DFT results

harmonic transition-state theory on RPBE//rev-vdW-DF2 run on step in which adsorbed Ir(CH₂CHCH₂)₃ and adsorbed O react to give adsorbed Ir(CH₂CHCH₂)₂(CH₂CHCH) and adsorbed OH on Ir(211) finished: log10 of the forward rate constant in s⁻¹ (200 °C, per site at unit coverages) = -11.3, log10 of the forward rate constant in s⁻¹ (300 °C, per site at unit coverages) = -7.2, log10 of the forward rate constant in s⁻¹ (400 °C, per site at unit coverages) = -4.3, log10 of the backward rate constant in s⁻¹ (300 °C, per site at unit coverages) = -10.6
harmonic transition-state theory on optB88-vdW//rev-vdW-DF2 run on reaction Ti(N(CH3)2)2CpN* → Ti(N(CH3)2)CpN* + N(CH3)2* on N/Ti-terminated TiN(100) (remark: the same calculation in rev-vdW-DF2 missed its lab check on barriers; the saddle has no imaginary mode on a rigid slab; the barrier may be too low, as DFT didn't follow the whole path) finished: log10 of the forward rate constant in s⁻¹ (200 °C) = 7.4, log10 of the forward rate constant in s⁻¹ (300 °C) = 8.3, log10 of the forward rate constant in s⁻¹ (400 °C) = 8.9, log10 of the backward rate constant in s⁻¹ (300 °C, per site at unit coverages) = 2.4
harmonic transition-state theory on r2SCAN+rVV10//rev-vdW-DF2 run on reaction AlCpI2* → AlCpI* + I* on Al/Co-terminated CoAl(110) (remark: the same calculation in rev-vdW-DF2 missed its lab check on barriers; a bond is so stretched that an adsorbate may be little more than its pieces; close to its periodic image, so may depend on the cell's size; the barrier may be far too high, as the path may not begin at the reactant's lowest pose; no saddle was found on the path; the slab's lower magnetic state isn't used) finished: log10 of the forward rate constant in s⁻¹ (200 °C) = 7.0, log10 of the forward rate constant in s⁻¹ (300 °C) = 8.2, log10 of the forward rate constant in s⁻¹ (400 °C) = 9.0
harmonic transition-state theory on r2SCAN+rVV10//rev-vdW-DF2 run on the reaction Al(Me-amd)(CH3)* → Al(Me-amd)* + CH3* on Al-terminated θ-CuAl2(001) precovered with 8.2 N per nm², 1.46 nm² cell, Me-amd: N,N'-dimethylacetamidinate (remark: the same calculation in rev-vdW-DF2 missed its lab check on clean surfaces' barriers; the surface itself rearranges; the saddle has no imaginary mode on a rigid slab; the search may have missed a lower arrangement of the layer; may include a further rebuilding of the surface) finished: log10 of the forward rate constant in s⁻¹ (200 °C) = -3.4, log10 of the forward rate constant in s⁻¹ (300 °C) = -0.6, log10 of the forward rate constant in s⁻¹ (400 °C) = 1.3, log10 of the backward rate constant in s⁻¹ (300 °C, per site at unit coverages) = 7.0
harmonic transition-state theory on RPBE//rev-vdW-DF2 run on the reaction SiH3* → SiH2* + H* on Co/Si-terminated CoSi2(110) finished: log10 of the forward rate constant in s⁻¹ (200 °C) = 11.7, log10 of the forward rate constant in s⁻¹ (300 °C) = 12.0, log10 of the forward rate constant in s⁻¹ (400 °C) = 12.3, log10 of the backward rate constant in s⁻¹ (300 °C, per site at unit coverages) = 12.3
harmonic transition-state theory on rev-vdW-DF2 run on reaction Rh(acac)(CO)2* → Rh(CH3C(O)CHC(CH2)O)(CO)2* + H* on Rh(111) precovered with 10.2 O per nm², 1.57 nm² cell, acac: acetylacetonate (remark: this method missed its lab check on clean surfaces' barriers; may be too fast, as any rise to the separated fragments isn't counted) finished: log10 of the forward rate constant in s⁻¹ (200 °C) = -2.2, log10 of the forward rate constant in s⁻¹ (300 °C) = 0.4, log10 of the forward rate constant in s⁻¹ (400 °C) = 2.2, log10 of the reaction probability per collision from the gas (300 °C, if the layer doesn't block it) = -8.9
harmonic transition-state theory on optB88-vdW//rev-vdW-DF2 run on H loss from cyclic C(CHCH₃)CCCHCH* to cyclic C(CHCH₂)CCCHCH* and adsorbed H on Si-terminated NiSi₂(111) (remark: the same calculation in rev-vdW-DF2 missed its lab check on barriers) finished: log10 of the forward rate constant in s⁻¹ (200 °C) = 3.9, log10 of the forward rate constant in s⁻¹ (300 °C) = 5.7, log10 of the forward rate constant in s⁻¹ (400 °C) = 6.9, log10 of the backward rate constant in s⁻¹ (300 °C, per site at unit coverages) = 7.4
harmonic transition-state theory on r2SCAN+rVV10//rev-vdW-DF2 run on the reaction Si2H6* + Br* → SiH3SiH2* + HBr* on Si-terminated NbSi2(10-12) (remark: the same calculation in rev-vdW-DF2 missed its lab check on barriers) finished: log10 of the forward rate constant in s⁻¹ (200 °C, per site at unit coverages) = -3.5, log10 of the forward rate constant in s⁻¹ (300 °C, per site at unit coverages) = -0.5, log10 of the forward rate constant in s⁻¹ (400 °C, per site at unit coverages) = 1.7, log10 of the backward rate constant in s⁻¹ (300 °C, per site at unit coverages) = 5.6
harmonic transition-state theory on RPBE//rev-vdW-DF2 run on decomposition of surface-bound Cu(CH₃N(CH₃)CH₂C(CH₃)O) to adsorbed Cu and adsorbed CH₃N(CH₃)CH₂C(CH₃)O on copper (111) (remark: DFT didn't follow the whole path) finished: log10 of the forward rate constant in s⁻¹ (200 °C) = 2.1, log10 of the forward rate constant in s⁻¹ (300 °C) = 4.1, log10 of the forward rate constant in s⁻¹ (400 °C) = 5.4, log10 of the backward rate constant in s⁻¹ (300 °C, per site at unit coverages) = 12.3
harmonic transition-state theory on rev-vdW-DF2 run on reaction of adsorbed TaH with adsorbed H to give adsorbed Ta and adsorbed H₂ on the Si-terminated (101̄2) surface of TaSi₂ (remark: this method missed its lab check on barriers; the surface itself rearranges) finished: log10 of the forward rate constant in s⁻¹ (200 °C, per site at unit coverages) = 0.9, log10 of the forward rate constant in s⁻¹ (300 °C, per site at unit coverages) = 3.0, log10 of the forward rate constant in s⁻¹ (400 °C, per site at unit coverages) = 4.5
harmonic transition-state theory on rev-vdW-DF2 run on the reaction Pt(CH2CHCH2)* + H* → Pt* + CH3CHCH2* on Si-terminated PtSi(011) (axes b < a < c) (remark: this method missed its lab check on barriers; the saddle is mainly another motion than the bond's breaking) finished: log10 of the forward rate constant in s⁻¹ (200 °C, per site at unit coverages) = -3.5, log10 of the forward rate constant in s⁻¹ (300 °C, per site at unit coverages) = -0.5, log10 of the forward rate constant in s⁻¹ (400 °C, per site at unit coverages) = 1.5, log10 of the backward rate constant in s⁻¹ (300 °C, per site at unit coverages) = 3.8
harmonic transition-state theory on optB88-vdW//rev-vdW-DF2 run on the reaction CH2C(C)CH2* → CH2C(C)CH* + H* on Al-terminated RuAl(100) (remark: the same calculation in rev-vdW-DF2 missed its lab check on barriers) finished: log10 of the forward rate constant in s⁻¹ (200 °C) = -5.7, log10 of the forward rate constant in s⁻¹ (300 °C) = -2.4, log10 of the forward rate constant in s⁻¹ (400 °C) = -0.1, log10 of the backward rate constant in s⁻¹ (300 °C, per site at unit coverages) = 9.1
harmonic transition-state theory on RPBE//rev-vdW-DF2 run on reaction Sc(cyclo[CCHCHCHCH])(Cp)* → Sc(Cp)* + cyclo[CCHCHCHCH]* on Al/Sc-terminated Al3Sc(111) (remark: DFT didn't follow the whole path) finished: log10 of the forward rate constant in s⁻¹ (200 °C) = 2.4, log10 of the forward rate constant in s⁻¹ (300 °C) = 4.2, log10 of the forward rate constant in s⁻¹ (400 °C) = 5.4, log10 of the backward rate constant in s⁻¹ (300 °C, per site at unit coverages) = 7.1
harmonic transition-state theory on optB88-vdW//rev-vdW-DF2 run on step in which adsorbed CH₃N(C)CH₂CN(CH₂)CH₃ and adsorbed O react to give adsorbed CH₃N(C)CH₂CN(CH)CH₃ and adsorbed OH on Ni(111) (remark: the same calculation in rev-vdW-DF2 missed its lab check on barriers) finished: log10 of the forward rate constant in s⁻¹ (200 °C, per site at unit coverages) = 0.6, log10 of the forward rate constant in s⁻¹ (300 °C, per site at unit coverages) = 2.9, log10 of the forward rate constant in s⁻¹ (400 °C, per site at unit coverages) = 4.5, log10 of the backward rate constant in s⁻¹ (300 °C, per site at unit coverages) = 3.5
harmonic transition-state theory on RPBE//rev-vdW-DF2 run on reaction SiF₂CH₃(a) → SiFCH₃(a) + F(a) on δ-Ni₂Si(100), Ni termination, b < a < c axis convention finished: log10 of the forward rate constant in s⁻¹ (200 °C) = 3.2, log10 of the forward rate constant in s⁻¹ (300 °C) = 5.0, log10 of the forward rate constant in s⁻¹ (400 °C) = 6.2, log10 of the backward rate constant in s⁻¹ (300 °C, per site at unit coverages) = 11.2
harmonic transition-state theory on RPBE//rev-vdW-DF2 run on AlH(CH₃)₂* + TiCl₄* -> AlH(CH₃)₂Cl* + TiCl₃* on γ-TiAl(110) with Al termination finished: log10 of the forward rate constant in s⁻¹ (200 °C, per site at unit coverages) = 5.8, log10 of the forward rate constant in s⁻¹ (300 °C, per site at unit coverages) = 7.3, log10 of the forward rate constant in s⁻¹ (400 °C, per site at unit coverages) = 8.3
harmonic transition-state theory on rev-vdW-DF2 run on the reaction CCHCHCHC* + O* → CCHCHCC* + OH* on Ru(10-15) (remark: this method missed its lab check on barriers) finished: log10 of the forward rate constant in s⁻¹ (200 °C, per site at unit coverages) = -4.9, log10 of the forward rate constant in s⁻¹ (300 °C, per site at unit coverages) = -1.7, log10 of the forward rate constant in s⁻¹ (400 °C, per site at unit coverages) = 0.6, log10 of the backward rate constant in s⁻¹ (300 °C, per site at unit coverages) = 2.5
harmonic transition-state theory on rev-vdW-DF2 run on dissociation of adsorbed SiCl₄ into SiCl₃* and Cl* on Si-terminated Mo₅Si₃(110) (remark: this method missed its lab check on barriers) finished: log10 of the forward rate constant in s⁻¹ (200 °C) = 6.7, log10 of the forward rate constant in s⁻¹ (300 °C) = 7.7, log10 of the forward rate constant in s⁻¹ (400 °C) = 8.4, log10 of the backward rate constant in s⁻¹ (300 °C, per site at unit coverages) = -5.8, log10 of the reaction probability per collision from the gas (300 °C) = -4.9
harmonic transition-state theory on rev-vdW-DF2 run on cyclo[C(CH₂CH₃)CH₂CH₂CH₂CH₂CH]* → cyclo[C(CH₂CH₃)CH₂CH₂CH₂CHCH]* + H* on Mo(111) (remark: this method missed its lab check on barriers) finished: log10 of the forward rate constant in s⁻¹ (200 °C) = 12.2, log10 of the forward rate constant in s⁻¹ (300 °C) = 12.3, log10 of the forward rate constant in s⁻¹ (400 °C) = 12.4, log10 of the backward rate constant in s⁻¹ (300 °C, per site at unit coverages) = 6.8, log10 of the reaction probability per collision from the gas (300 °C) = 0.0
harmonic transition-state theory on r2SCAN+rVV10//rev-vdW-DF2 run on ligand dissociation (Al(N(CH₃)₂)3Cl* → Al(N(CH₃)₂)2Cl* + N(CH₃)₂*) on the Al termination of Al₃Ti(110) (remark: the same calculation in rev-vdW-DF2 missed its lab check on barriers) finished: log10 of the forward rate constant in s⁻¹ (200 °C) = 8.5, log10 of the forward rate constant in s⁻¹ (300 °C) = 9.3, log10 of the forward rate constant in s⁻¹ (400 °C) = 9.9, log10 of the backward rate constant in s⁻¹ (300 °C, per site at unit coverages) = -0.3
harmonic transition-state theory on r2SCAN+rVV10//rev-vdW-DF2 run on the reaction (CH3)3CNH* → (CH3)3CN* + H* on Si-terminated tetragonal WSi2(112) (remark: the same calculation in rev-vdW-DF2 missed its lab check on barriers) finished: log10 of the forward rate constant in s⁻¹ (200 °C) = -2.1, log10 of the forward rate constant in s⁻¹ (300 °C) = 0.4, log10 of the forward rate constant in s⁻¹ (400 °C) = 2.2, log10 of the backward rate constant in s⁻¹ (300 °C, per site at unit coverages) = -0.8
harmonic transition-state theory on RPBE//rev-vdW-DF2 run on the reaction SiH2Cl* → SiHCl* + H* on Si-terminated tetragonal MoSi2(112) (remark: no saddle, as the path falls straight to the products) finished: log10 of the forward rate constant in s⁻¹ (200 °C) = 5.6, log10 of the forward rate constant in s⁻¹ (300 °C) = 6.7, log10 of the forward rate constant in s⁻¹ (400 °C) = 7.5, log10 of the backward rate constant in s⁻¹ (300 °C, per site at unit coverages) = 5.4
harmonic transition-state theory on rev-vdW-DF2 run on decomposition of adsorbed CH₃CH(C)NC(CH₃)N to adsorbed CH₃C(N)N and adsorbed CH₃CHC on the Co(0001) surface (remark: this method missed its lab check on barriers) finished: log10 of the forward rate constant in s⁻¹ (200 °C) = 6.0, log10 of the forward rate constant in s⁻¹ (300 °C) = 7.3, log10 of the forward rate constant in s⁻¹ (400 °C) = 8.2, log10 of the backward rate constant in s⁻¹ (300 °C, per site at unit coverages) = 4.5
harmonic transition-state theory on optB88-vdW//rev-vdW-DF2 run on reaction Ir(CH₂CHCH₂)* + H* → Ir* + CH₃CHCH₂* on Al/Ir-terminated IrAl(110) (remark: the same calculation in rev-vdW-DF2 missed its lab check on barriers; a much lower path may exist) finished: log10 of the forward rate constant in s⁻¹ (200 °C, per site at unit coverages) = -2.8, log10 of the forward rate constant in s⁻¹ (300 °C, per site at unit coverages) = -0.2, log10 of the forward rate constant in s⁻¹ (400 °C, per site at unit coverages) = 1.6, log10 of the backward rate constant in s⁻¹ (300 °C, per site at unit coverages) = 7.8